Calculated properties

CoSi<sub>4</sub>W (P4/mmm) / PBEsol / density of electronic states g(E) within roughly 0.4 eV on either side of the Fermi level 0.293 states/eV per atom
C<sub>4</sub>MoZr<sub>3</sub> (R-3m), B<sub>C</sub> (next to 3 Mo and 3 Zr), 25% B doping / LDA / density of electronic states g(E) within roughly 0.4 eV on either side of the Fermi level 0.264 states/eV per atom
AsIn<sub>4</sub>Sb<sub>3</sub> (I-42m) / r²SCAN+SOC / density of electronic states g(E) within roughly 0.4 eV on either side of the Fermi level 0.418 states/eV per atom
C<sub>4</sub>GeSi<sub>5</sub> (Cm), neutral V<sub>Si</sub> (next to 2 C), cell size N<sub>atoms</sub> = 30 / r²SCAN+SOC / density of electronic states g(E) within roughly 0.4 eV on either side of the Fermi level 0.131 states/eV per atom
CaCuO<sub>2</sub> (P4/mmm), Na<sub>Ca</sub>, 1 out of 8 / PBE / density of electronic states g(E) within roughly 0.4 eV on either side of the Fermi level 0.239 states/eV per atom
NiSn<sub>2</sub>Zn (P-3m1), Ag<sub>Zn</sub>, 11.1% Ag doping, -2% biaxial strain in the (0001) plane / PBE / density of electronic states g(E) within roughly 0.4 eV on either side of the Fermi level 0.387 states/eV per atom
CSi<sub>5</sub> (C2/m), neutral V<sub>Si</sub> (site 3 of 5), cell size N<sub>atoms</sub> = 24 / PBEsol / density of electronic states g(E) within roughly 0.4 eV on either side of the Fermi level 0.232 states/eV per atom
Ga3AlN2As2 (P3m1) / AM05 / density of electronic states g(E) within roughly 0.4 eV on either side of the Fermi level 0.132 states/eV per atom
As<sub>2</sub>SbY<sub>3</sub> (Immm) / PBE / density of electronic states g(E) within roughly 0.4 eV on either side of the Fermi level 0.151 states/eV per atom / Drude ħω_p (rms average over x, y and z) 2.417 eV / directionally averaged resistivity–mean free path product 57.68 10⁻¹⁶ Ω m² / mixing energy relative to YSb and YAs in the Fm-3m structure 27.22 meV atom⁻¹
Hf<sub>2</sub>N<sub>3</sub>Zr<sub>2</sub> (R3m), Nb<sub>Hf</sub> (6-fold site), 1 out of 8 / vdW-DF-cx (remark: doubtful: the average over energy may be far from the value at the Fermi level itself, and can even change the other way) / density of electronic states g(E) within roughly 0.4 eV on either side of the Fermi level 0.412 states/eV per atom
SnGeSi (P3m1), Bi substituting for Ge (next to 1 Ge and 3 Sn), 1 in 8 / PBE+D3(BJ) (remark: doubtful) / density of electronic states g(E) within roughly 0.4 eV on either side of the Fermi level 0.156 states/eV per atom
HfZrCrN3 (P3m1), neutral N interstitial, 36-atom cell / PBEsol / density of electronic states g(E) within roughly 0.4 eV on either side of the Fermi level 0.286 states/eV per atom / spin polarization near the Fermi level 9.10 % / net spin magnetic moment per cell 0.819 μB / largest atomic spin magnetic moment 2.390 μB
Ag<sub>2</sub>InSn (P4/mmm), neutral V<sub>In</sub>, cell size N<sub>atoms</sub> = 32 / PBEsol (remark: doubtful) / density of electronic states g(E) within roughly 0.4 eV on either side of the Fermi level 0.356 states/eV per atom
MoSeTaTe<sub>3</sub>, two-dimensional crystal / r2SCAN (remark: doubtful) / density of electronic states g(E) within roughly 0.4 eV on either side of the Fermi level 0.513 states/eV per atom
Al<sub>3</sub>Ge<sub>2</sub>Mo<sub>3</sub>Si (C2) / LAK / density of electronic states g(E) within roughly 0.4 eV on either side of the Fermi level 0.431 states/eV per atom
LaRh3B2 (P6/mmm), neutral La vacancy, 36-atom cell / revPBE / density of electronic states g(E) within roughly 0.4 eV on either side of the Fermi level 0.409 states/eV per atom